{"formula": "Ce2Ni5C3", "sg": "P4/mbm", "case": "(001) facet", "xc": "r2SCAN meta-GGA", "remark": "on the Ni4C3 side of (001), with the saddle 0.16 eV below the gas", "barrier to splitting gaseous H2 in r2SCAN [eV]": 0}